aluminum gallium titanium oxide (AlGa3TiO8) (space group Cm) by LDA (remark: doubtful: it includes the strain energy of another functional's geometry) → energy relative to the composition-weighted average of Ga4TiO8 and Al4TiO8 in their C2/m forms -0.494 meV per atom